Q: What does SevenNet-0 (machine-learned potential) give for the point defect Sb_P in AgZnPO4 (I-4) (substitution level 1/5)?
A: The substitution energy is 4.56 eV.

Q: What does PBEsol give for Ag substituting for Ti in Ti3Al (P63/mmc) (1 in 18)?
A: The substitution energy is 0.73 eV.

Q: What does r2SCAN give for P substituting for O (next to 2 Ru) in Ba3ZrRu2O9 (P63/mmc) (1 in 18)?
A: The substitution energy is 4.48 eV.

Q: What does PBEsol give for Si substituting for Ge in LaIr2GeP (Cmme) (1 in 6)?
A: The substitution energy is -0.53 eV.

Task: estimate the MACE-MPA-0 (machine-learned potential) result for the point defect Ca_Sc (next to 5 Cl and 1 Co) in Sc7CoCl12 (R-3) (substitution level 1/14).
Answer: substitution energy -0.40 eV

Task: estimate the vdW-DF2 result for the point defect Te_Mo (site 2 of 2) in Zn3Mo2O9 (P21/m) (substitution level 1/4) (remark: doubtful: it includes the strain energy of another functional's geometry).
Answer: substitution energy 6.18 eV

Task: estimate the LDA result for the point defect Y_Zr in Hf3ZrS7Te (P3m1) (substitution level 1/4) (remark: doubtful: it includes the strain energy of another functional's geometry).
Answer: substitution energy -0.22 eV

Q: What does r2SCAN give for the point defect Pd_Si in L21 MnFe2Si (substitution level 1/8)?
A: The substitution energy is 2.90 eV.

Task: estimate the PET-OMat-S (machine-learned potential) result for the point defect Bi_Ge (site 3 of 3) in SnGe3SeTe3 (Cm) (substitution level 1/18).
Answer: substitution energy 0.12 eV

Task: estimate the r2SCAN result for the point defect Hf_Ti (13-fold site) in Ti4MnCu (P4/mmm) (substitution level 1/16).
Answer: substitution energy 0.36 eV

Task: estimate the LDA result for the point defect Te_As (site 4 of 4) in In7GaAs4Sb4 (Pm) (substitution level 1/8) (remark: doubtful: it includes the strain energy of another functional's geometry).
Answer: substitution energy 0.00 eV

Q: What does SevenNet-l3i5+D3(BJ) (machine-learned potential) give for Ti substituting for As in Cu3AsS4 (Pmn21) (1 in 4)?
A: The substitution energy is -3.28 eV.

Task: estimate the PBEsol result for Mn substituting for Ru in TaRuCu (I4mm) (1 in 9).
Answer: substitution energy 0.63 eV

Task: estimate the LAK result for the point defect As_Sc in Sc4C3 (I-43d) (substitution level 1/16) (remark: doubtful: it includes the strain energy of another functional's geometry).
Answer: substitution energy 2.79 eV

Task: estimate the HSE06 result for the point defect P_Sn in Ca2SnO4 (Pbam) (substitution level 1/4).
Answer: substitution energy 1.99 eV

Task: estimate the r2SCAN+rVV10 result for the point defect Ge_P in H2MnP2O7 (C2/c) (substitution level 1/8) (remark: doubtful: it includes the strain energy of another functional's geometry).
Answer: substitution energy 2.63 eV